Formula & Case & Functional & Remark & Transition-state destabilization relative to the clean surface, both energies referenced to the gas (positive = less stable) [eV] \\
\hline
the reaction Ir(EtCp)(CO)2* → Ir(EtCp)(CO)* + CO* on Ir(111) precovered with 5.6 CO per nm² & 1.61 nm² cell & r2SCAN+rVV10//rev-vdW-DF2 & the same calculation in rev-vdW-DF2 missed its lab check on clean surfaces' barriers; it binds differently on the clean surface; the top lies below the separated reactants or products & 0.79 \\
reaction CH$_{3}$CH$_{2}$I* → CH$_{2}$CH$_{2}$I* + H* on Rh(111) precovered with 1.3 hfac per nm² & 1.57 nm² cell, hfac: hexafluoroacetylacetonate & RPBE//rev-vdW-DF2 & the clean surface's cell may differ in width; further bonds break past the saddle & 0.69 \\
reaction Ru(CH2C(CH)CH2)(CO)3* → Ru(CO)3* + CH2C(CH)CH2* on Ru(0001) precovered with 12.6 O per nm² & slab cell with a surface area of 1.59 nm² & optB88-vdW//rev-vdW-DF2 & the same calculation in rev-vdW-DF2 missed its lab check on clean surfaces' barriers; the barrier may be too high, as the path starts above the reactants' lowest state; it binds differently on the clean surface; the clean surface's cell may differ in width; the clean surface's value is doubtful & 4.66 \\